DFT results

We ran vdW-DF2 on the (11-20) gray As surface (film thickness 9.5 Å) and found that its work function φ is 4.89 eV. As measured, As (R-3m) has a work function of 3.75 eV (photoelectric). When In2Al3GaSb2As4 (C2) is calculated with r2SCAN, the average distance from Al to its 4 nearest neighbors is 2.547 angstrom and the average distance from Ga to its 4 nearest neighbors is 2.506 angstrom. We ran PBE+D3(BJ) on the neutral point defect V_H (site 2 of 4) in γ-AlH3 (simulation box of 48 atoms) and found that its net magnetic moment of the simulation cell (spin only) is 1 μ_B and its maximum spin magnetic moment on a single atom is 0.083 μ_B. When the point defect Sr_La in LaIrSi3 (#107) (1-in-5 replacement) is calculated with r2SCAN, the lattice constant a is 4.281 angstrom, the unit-cell edge length c is 9.909 angstrom, the average distance from the dopant site to its 17 nearest neighbors is 3.281 angstrom and the volume change per atom is 0.103 %. When a neutral K interstitial in K2Sn2O3 (I213) (28-atom cell, from the pure elements) is calculated with PBEsol, the ΔE_f is 2.87 eV. When anti-NiAs-type RhB is calculated with r²SCAN+rVV10, the density of electronic states g(E) within roughly 0.4 eV on either side of the Fermi level is 0.124 states/eV per atom. When the (100) surface of B3Al2As5 (C2) (16.5 Å film) is calculated with r2SCAN, the mean nearest-neighbour distance is 2.170 angstrom, the extent of the slab's atomic coordinates along the surface normal is 16.00 angstrom and the shortest interatomic distance is 2.003 angstrom. When the (100) Hf2Al3 surface (#43) (film thickness 9.5 Å) is calculated with LDA (remark: doubtful: it includes the strain energy of another functional's geometry), the surface energy σ is 2.03 J m⁻². When the neutral point defect V_Se in Mo2S3Se (#156) (24-atom host supercell, chemical potentials taken from the elemental phases) is calculated with PBE+D3(BJ), the ΔE_f is 2.74 eV. We ran PBEsol on Ga4Al2As5P (#1) and found that its electron band mass is 0.16 m₀. When YTaO4 (#4) is calculated with LDA, the calculated band gap E_g is 3.04 eV. When YTaO4 (phase not stated) is measured, the optical gap is 5.0 eV (luminescence excitation spectrum). We ran LDA on a neutral Li interstitial in WMo3S8 (P-6m2) (48-atom cell) and found that its calculated maximum gap around the Fermi energy is 0.523 eV and its calculated E_gap (HOMO-LUMO) is 0.000 eV. When the neutral point defect V_Ga (6-fold site) in GaAlO3 (#8) (simulation box of 30 atoms) is calculated with PBEsol, the mean radial shift ⟨Δr⟩ of the defect's first neighbours (negative if inward) is 0.191 angstrom and the max. displacement of host atoms is 0.400 angstrom. When Y6Sc4InGaN12 (C2/m) is calculated with HSE06 (remark: doubtful: it includes the strain energy of another functional's geometry), the excess enthalpy over a mechanical mixture of P2/m Y3Sc2InN6 and P2/m Y3Sc2GaN6 is 0.420 meV per atom. We ran r2SCAN on the (11-20) surface of HfTaNb2N4 (P3m1) (6.0 Å film) and found that its work function φ is 4.00 eV. We ran revTPSS on a vanadium dopant on a Si site (site 2 of 2) in TiSiC2 (#156) (+2% biaxial strain in the (0001) plane (indexed on the ordered cell), 25% V doping) (remark: doubtful: the moment doesn't fit the electron count, so bands are partly filled on this k-mesh) and found that its net magnetic moment of the simulation cell (spin only) is 0.740 μ_B and its maximum spin magnetic moment on a single atom is 0.428 μ_B.